TaWS4, sheet
functional: GGA-PBEsol
remark: without LO-TO splitting
highest-frequency Γ mode without LO–TO splitting: 397 cm⁻¹

Ge3SSeTe [P3m1]
functional: GGA-PBEsol
remark: without LO-TO splitting
highest-frequency Γ mode without LO–TO splitting: 227 cm⁻¹